DFT results

Crystal & Space group & System & Functional & Remark & Result \\
\hline
MgZrPd & P-62m & - & SevenNet-l3i5 (machine-learned potential) & - & elastic modulus C$_{44}$ 33.09 GPa; VRH Poisson's ratio 0.446; longitudinal wave speed c$_{L}$ in a polycrystal 4.307 km/s; aggregate shear-wave velocity V$_{S}$ 1.347 km/s; elastic Debye temperature θ$_{D}$ 170.4 K \\
LuSc$_{3}$O$_{6}$ & R$\bar{3}$ & - & MACE-MPA-0 (machine-learned potential) & - & elastic modulus C$_{44}$ 57.10 GPa; VRH Poisson's ratio 0.264; longitudinal wave speed c$_{L}$ in a polycrystal 6.839 km/s; aggregate shear-wave velocity V$_{S}$ 3.872 km/s; elastic Debye temperature θ$_{D}$ 542.9 K \\
Hg4SSeTe2 & I-4 & - & Stillinger-Weber (force field) & - & elastic modulus C$_{44}$ 20.04 GPa; VRH Poisson's ratio 0.347; longitudinal wave speed c$_{L}$ in a polycrystal 2.974 km/s; aggregate shear-wave velocity V$_{S}$ 1.439 km/s; elastic Debye temperature θ$_{D}$ 155.1 K \\
WMoSi$_{3}$C$_{5}$ & R3m & - & MACE-MPA-0 (machine-learned potential) & - & elastic modulus C$_{44}$ 76.00 GPa; VRH Poisson's ratio 0.274; longitudinal wave speed c$_{L}$ in a polycrystal 6.940 km/s; aggregate shear-wave velocity V$_{S}$ 3.870 km/s; elastic Debye temperature θ$_{D}$ 570.0 K \\
FeCo$_{5}$Ge$_{2}$ & I4/mmm & - & MACE-MPA-0 (machine-learned potential) & - & elastic modulus C$_{44}$ 99.68 GPa; VRH Poisson's ratio 0.410; longitudinal wave speed c$_{L}$ in a polycrystal 5.297 km/s; aggregate shear-wave velocity V$_{S}$ 2.069 km/s; elastic Debye temperature θ$_{D}$ 307.5 K \\
Ni3Ga & I4/mmm & - & PET-OMat-S (machine-learned potential) & - & elastic modulus C$_{44}$ 110.4 GPa; VRH Poisson's ratio 0.328; longitudinal wave speed c$_{L}$ in a polycrystal 5.536 km/s; aggregate shear-wave velocity V$_{S}$ 2.798 km/s; elastic Debye temperature θ$_{D}$ 414.8 K \\
Mn$_{4}$GeTe$_{5}$ & R$\bar{3}$m & - & PET-OMat-S (machine-learned potential) & not the ground state & elastic modulus C$_{44}$ 31.66 GPa; VRH Poisson's ratio 0.259; longitudinal wave speed c$_{L}$ in a polycrystal 3.516 km/s; aggregate shear-wave velocity V$_{S}$ 2.005 km/s; elastic Debye temperature θ$_{D}$ 227.3 K \\
TaVW2 & Fm-3m & - & DFT-PBEsol & - & elastic modulus C$_{44}$ 57.64 GPa; VRH Poisson's ratio 0.378; longitudinal wave speed c$_{L}$ in a polycrystal 4.676 km/s; aggregate shear-wave velocity V$_{S}$ 2.069 km/s; elastic Debye temperature θ$_{D}$ 279.6 K \\
RaAgSF & P4/nmm & - & PET-MAD-S 1.6 (machine-learned potential) & - & elastic modulus C$_{44}$ 21.22 GPa; VRH Poisson's ratio 0.337; longitudinal wave speed c$_{L}$ in a polycrystal 3.268 km/s; aggregate shear-wave velocity V$_{S}$ 1.621 km/s; elastic Debye temperature θ$_{D}$ 190.3 K \\
GdCoAl$_{5}$ & P4/mmm & - & PET-OMat-S (machine-learned potential) & - & elastic modulus C$_{44}$ 70.07 GPa; VRH Poisson's ratio 0.176; longitudinal wave speed c$_{L}$ in a polycrystal 6.346 km/s; aggregate shear-wave velocity V$_{S}$ 3.977 km/s; elastic Debye temperature θ$_{D}$ 502.7 K \\
Cs$_{2}$La$_{2}$SSe$_{3}$ & P3m1 & - & SevenNet-l3i5 (machine-learned potential) & - & elastic modulus C$_{44}$ 12.85 GPa; VRH Poisson's ratio 0.290; longitudinal wave speed c$_{L}$ in a polycrystal 3.198 km/s; aggregate shear-wave velocity V$_{S}$ 1.739 km/s; elastic Debye temperature θ$_{D}$ 174.9 K \\
Mn2 N1 Ni1 Pt1 & P4/mmm & at a pressure of 10 GPa & SevenNet-0 (machine-learned potential) & - & elastic modulus C$_{44}$ 52.18 GPa; VRH Poisson's ratio 0.333; longitudinal wave speed c$_{L}$ in a polycrystal 4.758 km/s; aggregate shear-wave velocity V$_{S}$ 2.381 km/s; elastic Debye temperature θ$_{D}$ 361.5 K \\
TaTiRu2 & P4/mmm & - & PET-OMat-S (machine-learned potential) & - & elastic modulus C$_{44}$ 82.33 GPa; VRH Poisson's ratio 0.359; longitudinal wave speed c$_{L}$ in a polycrystal 5.234 km/s; aggregate shear-wave velocity V$_{S}$ 2.455 km/s; elastic Debye temperature θ$_{D}$ 331.3 K \\
Lu$_{3}$ZnN & P4/mmm & - & SevenNet-0 (machine-learned potential) & - & elastic modulus C$_{44}$ 24.50 GPa; VRH Poisson's ratio 0.348; longitudinal wave speed c$_{L}$ in a polycrystal 3.412 km/s; aggregate shear-wave velocity V$_{S}$ 1.647 km/s; elastic Debye temperature θ$_{D}$ 205.6 K \\
AgF$_{2}$H & R$\bar{3}$m & - & PET-MAD-S 1.6 (machine-learned potential) & - & elastic modulus C$_{44}$ 1.75 GPa; VRH Poisson's ratio 0.466; longitudinal wave speed c$_{L}$ in a polycrystal 3.385 km/s; aggregate shear-wave velocity V$_{S}$ 0.856 km/s; elastic Debye temperature θ$_{D}$ 121.2 K \\
CuAg$_{3}$Al$_{3}$ & R3m & - & PET-OMat-S (machine-learned potential) & - & elastic modulus C$_{44}$ 27.93 GPa; VRH Poisson's ratio 0.354; longitudinal wave speed c$_{L}$ in a polycrystal 4.405 km/s; aggregate shear-wave velocity V$_{S}$ 2.095 km/s; elastic Debye temperature θ$_{D}$ 277.2 K \\
Nb$_{2}$MoWS$_{10}$ & P$\bar{4}$m2 & - & PET-OMAD-S (machine-learned potential) & - & elastic modulus C$_{44}$ 18.11 GPa; VRH Poisson's ratio 0.334; longitudinal wave speed c$_{L}$ in a polycrystal 4.511 km/s; aggregate shear-wave velocity V$_{S}$ 2.255 km/s; elastic Debye temperature θ$_{D}$ 259.8 K \\
Mn5Fe2Co7 & P4/mmm & - & PET-OMat-S (machine-learned potential) & - & elastic modulus C$_{44}$ 116.8 GPa; VRH Poisson's ratio 0.263; longitudinal wave speed c$_{L}$ in a polycrystal 5.921 km/s; aggregate shear-wave velocity V$_{S}$ 3.360 km/s; elastic Debye temperature θ$_{D}$ 491.1 K \\
TiAuB & P$\bar{3}$m1 & - & MACE-MPA-0 (machine-learned potential) & - & elastic modulus C$_{44}$ 10.84 GPa; VRH Poisson's ratio 0.322 \\
Mg$_{3}$Zn$_{3}$SeTe$_{5}$ & P3m1 & - & PET-MAD-S 1.6 (machine-learned potential) & - & elastic modulus C$_{44}$ 13.66 GPa; VRH Poisson's ratio 0.311; longitudinal wave speed c$_{L}$ in a polycrystal 3.755 km/s; aggregate shear-wave velocity V$_{S}$ 1.966 km/s; elastic Debye temperature θ$_{D}$ 210.6 K \\
LiNbCl$_{6}$ & R$\bar{3}$ & - & SevenNet-l3i5 (machine-learned potential) & - & elastic modulus C$_{44}$ 7.42 GPa; VRH Poisson's ratio 0.200; longitudinal wave speed c$_{L}$ in a polycrystal 2.778 km/s; aggregate shear-wave velocity V$_{S}$ 1.701 km/s; elastic Debye temperature θ$_{D}$ 188.8 K \\
Fe$_{5}$Co$_{4}$Pt & P4/mmm & - & EAM (force field) & doubtful: it relaxed to a cell whose proportions differ from the given one's by over 8% & elastic modulus C$_{44}$ 128.0 GPa; VRH Poisson's ratio 0.339; longitudinal wave speed c$_{L}$ in a polycrystal 5.423 km/s; aggregate shear-wave velocity V$_{S}$ 2.678 km/s; elastic Debye temperature θ$_{D}$ 396.8 K \\
AlB$_{2}$N$_{2}$P & P3m1 & - & PET-OMAD-S (machine-learned potential) & - & elastic modulus C$_{44}$ 113.1 GPa; VRH Poisson's ratio 0.265; longitudinal wave speed c$_{L}$ in a polycrystal 10.58 km/s; aggregate shear-wave velocity V$_{S}$ 5.986 km/s; elastic Debye temperature θ$_{D}$ 939.0 K \\
RuMo$_{2}$SiN$_{2}$ & P4mm & - & PET-OMat-S (machine-learned potential) & - & elastic modulus C$_{44}$ 36.82 GPa; VRH Poisson's ratio 0.345; longitudinal wave speed c$_{L}$ in a polycrystal 6.702 km/s; aggregate shear-wave velocity V$_{S}$ 3.257 km/s; elastic Debye temperature θ$_{D}$ 482.7 K \\
tetragonal CoCs$_5$SeO$_2$ & P4/mmm & - & DFT-r2SCAN & - & elastic modulus C$_{44}$ 6.76 GPa; maximum site-projected spin moment 1.873 μB; VRH Poisson's ratio 0.324; longitudinal wave speed c$_{L}$ in a polycrystal 2.755 km/s; aggregate shear-wave velocity V$_{S}$ 1.404 km/s; elastic Debye temperature θ$_{D}$ 141.2 K \\
Hf5Sc2N3 & R-3m & - & PET-MAD-S 1.6 (machine-learned potential) & - & elastic modulus C$_{44}$ 74.08 GPa; VRH Poisson's ratio 0.210; longitudinal wave speed c$_{L}$ in a polycrystal 4.824 km/s; aggregate shear-wave velocity V$_{S}$ 2.924 km/s; elastic Debye temperature θ$_{D}$ 377.9 K \\
Ga$_{4}$AlBAs$_{6}$ & P3m1 & - & PET-OMat-S (machine-learned potential) & - & elastic modulus C$_{44}$ 37.31 GPa; VRH Poisson's ratio 0.245; estimated Vickers hardness (empirical correlation) 6.223 GPa; longitudinal wave speed c$_{L}$ in a polycrystal 5.043 km/s; aggregate shear-wave velocity V$_{S}$ 2.930 km/s; elastic Debye temperature θ$_{D}$ 345.0 K \\
Hg$_{4}$STe$_{3}$ & P3m1 & - & GAM & - & elastic modulus C$_{44}$ 9.89 GPa; VRH Poisson's ratio 0.348; longitudinal wave speed c$_{L}$ in a polycrystal 2.452 km/s; aggregate shear-wave velocity V$_{S}$ 1.183 km/s; elastic Debye temperature θ$_{D}$ 119.2 K \\
Ga7P4As3 & R3m & - & MACE-MPA-0 (machine-learned potential) & - & elastic modulus C$_{44}$ 35.80 GPa; VRH Poisson's ratio 0.275; estimated Vickers hardness (empirical correlation) 6.014 GPa; longitudinal wave speed c$_{L}$ in a polycrystal 5.334 km/s; aggregate shear-wave velocity V$_{S}$ 2.973 km/s; elastic Debye temperature θ$_{D}$ 351.6 K \\
ScGa$_{3}$C$_{3}$ & P6$_{3}$/mmc & - & PET-OMat-S (machine-learned potential) & - & elastic modulus C$_{44}$ 98.20 GPa; VRH Poisson's ratio 0.192; longitudinal wave speed c$_{L}$ in a polycrystal 7.223 km/s; aggregate shear-wave velocity V$_{S}$ 4.461 km/s; elastic Debye temperature θ$_{D}$ 634.6 K \\
Li$_{3}$In & I4/mmm & keeping the Pd$_{3}$In lattice & DFT-PBEsol & - & elastic modulus C$_{44}$ 43.39 GPa \\
Pu2O2Se & P-3m1 & - & MACE-MPA-0 (machine-learned potential) & - & elastic modulus C$_{44}$ 63.59 GPa; VRH Poisson's ratio 0.289; longitudinal wave speed c$_{L}$ in a polycrystal 4.014 km/s; aggregate shear-wave velocity V$_{S}$ 2.187 km/s; elastic Debye temperature θ$_{D}$ 275.3 K \\